DFT results

[Meep, on r2SCAN+rVV10 with the gap of HSE06] K2ZnTe2 [Ibam], gap: HSE06, wavelength: 233, period: 94, width: 28, height: 141: wire-grid polarizer extinction ratio at 233 nm = 45.4 dB, wire-grid transmission for the passed polarisation at 233 nm = 41 %